Simulation summary

the second transition state in the aqueous cleavage of the Al-O bond of Al(OH)2(H2O)-OAl(OH)2(H2O) (a cluster model of Al2O3) by acetic acid (3 further explicit waters, etchant at 1 mol/L, a path on which the metal first binds the new group; at this point: Al-O breaks) was studied in B3LYP-D4/C-PCM, where its distance between the central Al and the leaving O equals 2.621 Å and its magnitude of the imaginary frequency ν‡ equals 122 cm-1. C on Si's site next to a vacancy of Si in zinc-blende SiGe (F-43m) (an ordered alloy, charge +1, spin 1/2, about Cs symmetry) was studied in DFT-HSE06 (remark: sensitive to the k-mesh), where its net spin magnetization summed over all C sites equals 0.06 electrons, its net spin magnetization summed over all Ge sites equals 0.69 electrons and its net spin magnetization summed over all Si sites equals 0.25 electrons. Ti₃Pd₅ (No. 123) (r2SCAN structure) was studied in DFT-r2SCAN (remark: the lattice has imaginary phonons at 295 K in one or more functionals), where its ρ₀λ product along a (constant mean free path approximation) equals 11.2 ×10⁻¹⁶ Ω m², its resistivity–mean free path product for transport along c, constant-λ approximation equals 29.6 ×10⁻¹⁶ Ω m² and its ratio λ/⟨σ⟩ of mean free path to direction-averaged conductivity (constant λ) equals 14.1 ×10⁻¹⁶ Ω m². the gas-phase reaction [Cu(NEtMe)]2 → 2 Cu(NEtMe) was studied in a collision-limit estimate on ωB97M-V//PBE0-D3(BJ) (remark: not checked against measurements), where its log10 of the upper-bound first-order rate constant (s⁻¹) in the high-pressure limit at 200 °C equals -7.2, its log10 of the upper-bound first-order rate constant (s⁻¹) in the high-pressure limit at 300 °C equals -2.4 and its log10 of the upper-bound first-order rate constant (s⁻¹) in the high-pressure limit at 400 °C equals 1.0. Within DFT-PBEsol, Mo substitution for Si at the (110) TB in MnP-type NiSi (one solute atom per 0.68 nm²) (remark: not checked against measurements) is found to have an energy of the solute at its most stable segregation site minus that on a substitutional site in bulk NiSi of -1.30 eV. Within rev-vdW-DF2, the reaction CH3CHCH2* → CH3CCH2* + H* on N/Ti-terminated TiN(100) (remark: not checked against measurements) is found to have a ΔE of reaction with adsorbates at infinite separation of 1.06 eV. CCHCHCHCO* → CCHCHCHC* + O* on Ni(111) was studied in rev-vdW-DF2 (remark: this method missed its lab check), where its forward activation barrier from the adsorbed reactant equals 0.85 eV. Within LAK on r2SCAN geometries, a Ga atom (bonded to 5 O; 2.99 Å from the defect) at an O vacancy holding two H (charge 0; as two H on metals; the missing O was bonded to 2 In, 1 Ga and 1 Zn; nearest metals Ga at 2.1 Å, In at 2.2 Å, Zn at 2.3 Å, In at 2.5 Å and Zn at 3.2 Å) in InGaZnO₄ (amorphous) (remark: such values missed their lab check; a learned potential made the glass) is found to have a gallium-71 quadrupolar coupling C_Q of -17.4 MHz.